Calculated properties

| compound | case | method | remark | EA [eV] |
|---|---|---|---|---|
| WO2 (tungsten(IV) oxide) | two-dimensional structure | HSEsol | - | 5.01 |
| ordered HfNCl0.5Br0.5 | two-dimensional structure | r2SCAN | doubtful | 4.34 |
| HfZrS4 | sheet, +2% biaxial strain in its plane | HSE06@PBE | - | 4.67 |
| ordered In0.375Ga0.625Se | two-dimensional structure, +2% in-plane biaxial strain | r²SCAN+D3(BJ) | - | 3.96 |
| BiSbTe3 | sheet | WC | doubtful | 4.31 |
| CoBrCl | two-dimensional structure | r2SCAN | - | 5.29 |
| MoS2 (moly disulfide) | two-dimensional structure | HSE06 | - | 3.95 |
| PbGeAs2 | two-dimensional structure | rSCAN | doubtful | 3.91 |
| SnHgSeTe | two-dimensional structure, +2.25% in-plane biaxial strain | PBE | doubtful | 4.59 |
| ordered AlSe0.5S0.5 | two-dimensional structure | PBE | - | 3.93 |
| W2MoS3Se3 | two-dimensional structure, uniaxially strained in-plane by +2.4%, normal to a shortest lattice vector | r2SCAN | doubtful | 4.00 |
| SnSc2Te4 | sheet | PBEsol | - | 4.60 |